Computed values

RhPt4Al5 (P4/m) by PBEsol => calculated energy band gap 0.00 eV
Hg3Zn2Te5 (Imm2) by AM05 (remark: doubtful: it includes the strain energy of another functional's geometry) => ΔHf -0.27 eV/atom
In2Ga2BAs5 (I-4m2), +4.5% uniaxial strain along [110] by GAM (remark: without LO-TO splitting) => maximum zone-center phonon frequency (no LO-TO splitting) 494 cm^-1
Mg3NSb (Pm-3m), +1.6% biaxial strain in the (001) plane by SevenNet-0 (machine-learned potential) => strain energy per atom 3.070 meV/atom, mean in-plane stress (negative in compression) 1.803 GPa
Si5C2Ge3 (R3m), at 8 GPa by r2SCAN => a 3.478 Å, cell length c 44.23 Å, volumetric mass density 4.111 g/cc, average nearest-neighbor distance 2.065 Å, minimum distance from Ge to its nearest neighbors 2.242 Å, d_max from Ge to its first coordination shell 2.324 Å
ZrNbV4 (F-43m) by optPBE-vdW => calculated energy band gap 0.00 eV
HfRuCoZn (F-43m), on the lattice of HfRuCoAl by HSE06 => calculated energy band gap 0.00 eV
TaHfWMo (F-43m), on the lattice of TaNbWMo by HSE06 => calculated energy band gap 0.00 eV
Cd2MgHg2ZnS6 (Cm) by PBEsol => bulk modulus K 62 GPa
NaScCuAgCl6 (R3) by MACE-MPA-0 (machine-learned potential) (remark: doubtful: the cell and its end members may not have kept one structure) => formation energy referenced to the R3 phases of NaScAg2Cl6 and NaScCu2Cl6 5.999 meV/atom
MgTiPt6 (P4/mmm) by PBEsol => volume per atom 14.8 Å³ per atom
HfZr2WN4 (Pmm2) by HSEsol => calculated energy band gap 0.00 eV
TaPd2 (Cmcm), +0.8% biaxial strain in the (001) plane by MACE-MPA-0 (machine-learned potential) (remark: doubtful) => strain energy per atom 2.874 meV/atom, mean in-plane stress (negative in compression) 3.512 GPa
HgZn4Se4Te (Imm2) by PET-OMAD-S+D3(BJ) (machine-learned potential) => ΔHf -0.43 eV/atom
ScIrCoIn (F-43m) by PBEsol => ΔHf -0.45 eV/atom
GeSi5 (P3m1) by PET-MAD-S 1.6 (machine-learned potential) => volume per atom 20.6 Å³ per atom
In3AlO6 (P-6m2) by r2SCAN => electron effective mass m* 0.24 m_e
Ag4AuSn (C2) by r2SCAN => volumetric mass density 11.33 g/cc, average nearest-neighbor distance 2.910 Å, a 8.990 Å, b-axis lattice constant 5.032 Å, cell length c 5.660 Å, conventional unit cell angle β 121.2 degrees
MgAu3In2 (P-3m1), on the lattice of MgRh3In2 by LDA => electronic density of states near the Fermi level (within about 0.2 eV) 0.280 states/eV per atom
Ca4PSbBr2 (P2/m) by PET-OMAD-S (machine-learned potential) => bulk modulus K 33 GPa
CGe2Si5 (P3m1) by r2SCAN => electronic density of states near the Fermi level (within about 0.2 eV) 0.057 states/eV per atom
Ga2AsSb (P3m1), at 6 GPa by r2SCAN => a 4.048 Å, cell length c 13.38 Å, volumetric mass density 5.879 g/cc, average nearest-neighbor distance 2.459 Å, minimum distance from Sb to its nearest neighbors 2.529 Å, d_max from Sb to its first coordination shell 2.587 Å
MgCu2SiSSe3 (Cm) by r2SCAN => mh* (harmonic average over directions) 0.517 m_e
Ge3O4 (P21/c) by LDA => calculated smallest valence-to-conduction band gap at the same k-point 2.593 eV